Simulation summary

| formula | case | method | remark | segregation energy referenced to the solute's lowest-energy site in bulk Ir (negative values favor segregation) [eV] |
|---|---|---|---|---|
| Cl diffusion along the Ir Σ5(001) twist GB (fcc) | - | RPBE | the same calculation in r2SCAN missed its lab check | -2.04 |
| S diffusion along the coincidence interface of Ir(111) with bcc Ta(110) | matched at 6:5 surface cells, rotated by 19.5°, Ta strained by 0.8% and -1.3% | RPBE | the same calculation in r2SCAN missed its lab check; an idealized interface; metastable, as the host can rebuild around the defect; the defect probably lies lower away from the interface | -1.38 |